Simulation summary

Q: What does r²SCAN+rVV10//rev-vdW-DF2 give for H2O* dissociation to OH* + H* on F/Ir(211) with 14.6 F atoms/nm² (1.09 nm² cell) (remark: the same calculation in rev-vdW-DF2 missed its lab check on clean surfaces' barriers; the layer rearranges into a lower form than its reference; the layer rearranges into a higher form than its reference, and a lower one may exist; the layer has a lower arrangement that the search missed; the barrier may be too high, as the path starts above the reactants' lowest state)?
A: The reverse barrier height, E_b,rev, from products at infinite separation on the surface is 0.84 eV.

Task: estimate the r²SCAN+rVV10//rev-vdW-DF2 result for the reaction SiH3Cl* → SiH2Cl* + H* on Si-terminated PtSi(011) (axes b < a < c) precovered with 5.1 F per nm² (1.58 nm² cell) (remark: the same calculation in rev-vdW-DF2 missed its lab check on clean surfaces' barriers; the surface itself rearranges; the layer rearranges into a higher form than its reference, and a lower one may exist; the products may have a lower form, or attract; the top lies below the separated reactants or products).
Answer: reverse barrier height, E_b,rev, from products at infinite separation on the surface -0.30 eV

Q: What does optB88-vdW//rev-vdW-DF2 give for the dissociation of adsorbed SiHCl3 into adsorbed SiHCl2 and Cl on PF3-precovered Co/Si-terminated CoSi(100) (4.3 PF3/nm²) (1.17 nm² cell) (remark: the same calculation in rev-vdW-DF2 missed its lab check on clean surfaces' barriers; the saddle has no imaginary mode on a rigid slab; an earlier saddle may be higher)?
A: The reverse barrier height, E_b,rev, from products at infinite separation on the surface is 1.76 eV and the transition-state energy relative to the gas-phase reactant is 0.57 eV.

Task: estimate the RPBE//rev-vdW-DF2 result for the reaction Ru(PF3)5* → Ru(PF3)4* + PF3* on Ru(0001) precovered with 2.5 I per nm² (1.59 nm² cell) (remark: an adsorbed state may be short-lived; the layer rearranges into a lower form than its reference; the layer has a lower arrangement that the search missed; the search may have missed a lower arrangement of the layer; the saddle is mainly another motion than the bond's breaking; further bonds break past the saddle).
Answer: reverse barrier height, E_b,rev, from products at infinite separation on the surface 2.75 eV

Q: What does optB88-vdW//rev-vdW-DF2 give for the SiH3Cl* → SiH3* + Cl* elementary reaction on Si-terminated TaSi2 ((10-12) facet) with an Cl precoverage of 9.2 per nm² (1.53 nm² cell) (remark: the same calculation in rev-vdW-DF2 missed its lab check on clean surfaces' barriers; the surface itself rearranges; the layer rearranges into a higher form than its reference, and a lower one may exist; an adsorbed state may be short-lived; the layer has a lower arrangement that the search missed; the barrier may be too high, as the path starts above the reactants' lowest state; counts from the reactant's rearranged layer; the top may be too high, as its layer is in a higher form than the reactant's; may include a further rebuilding of the surface; the layer is metastable)?
A: The reverse barrier height, E_b,rev, from products at infinite separation on the surface is 1.40 eV.

Task: estimate the rev-vdW-DF2 result for the reaction CoCl2* → CoCl* + Cl* on Al/Co-terminated CoAl(110) precovered with 6.6 CH3 per nm² (0.91 nm² cell) (remark: this method missed its lab check on clean surfaces' barriers).
Answer: reverse barrier height, E_b,rev, from products at infinite separation on the surface 0.88 eV and transition-state energy relative to the gas-phase reactant -1.47 eV

Task: estimate the RPBE//rev-vdW-DF2 result for SiH4* dissociation to SiH3* + H* on I/Mo(110) with 6.2 I atoms/nm² (1.12 nm² cell) (remark: an adsorbed state may be short-lived; the saddle is mainly another motion than the bond's breaking).
Answer: reverse barrier height, E_b,rev, from products at infinite separation on the surface 1.19 eV

Task: estimate the RPBE//rev-vdW-DF2 result for hydrogen transfer to the surface (Si2H6* → SiH3SiH2* + H*) on tetragonal WSi2(112) with Si termination and an initial Si adatom density of 9.6 nm⁻² (1.24 nm² cell) (remark: the surface itself rearranges).
Answer: reverse barrier height, E_b,rev, from products at infinite separation on the surface 1.12 eV, transition-state energy relative to the gas-phase reactant 0.53 eV and E_TS(covered) − E_TS(clean), both relative to the gas phase -0.08 eV

Q: What does RPBE//rev-vdW-DF2 give for the reaction SiN(CH3)2* → N(CH3)2* + Si* on Ru/Si-terminated CsCl-type RuSi(110) precovered with 14.4 Si per nm² (0.97 nm² cell) (remark: the surface itself rearranges; an adsorbed state may be short-lived)?
A: The reverse barrier height, E_b,rev, from products at infinite separation on the surface is 0.91 eV.

Q: What does RPBE//rev-vdW-DF2 give for the reaction Al(CH3)3* → Al(CH3)2* + CH3* on Al/Ni-terminated NiAl(110) precovered with 2.4 dmap per nm² (1.64 nm² cell, dmap: 1-dimethylamino-2-propoxide) (remark: the layer rearranges into a higher form than its reference, and a lower one may exist; the layer rearranges into a lower form than its reference; the layer has a lower arrangement that the search missed; the saddle has no imaginary mode on a rigid slab)?
A: The reverse barrier height, E_b,rev, from products at infinite separation on the surface is 0.97 eV.

Task: estimate the rev-vdW-DF2 result for the reaction SiH2I2* → SiH2I* + I* on Si-terminated NbSi2(10-12) precovered with 7.8 CH3 per nm² (1.53 nm² cell) (remark: this method missed its lab check on clean surfaces' barriers; the surface itself rearranges; an adsorbed state may be short-lived; the saddle has no imaginary mode on a rigid slab; the layer rearranges into a higher form than its reference, and a lower one may exist; may include a further rebuilding of the surface; an earlier saddle may be higher).
Answer: reverse barrier height, E_b,rev, from products at infinite separation on the surface 1.70 eV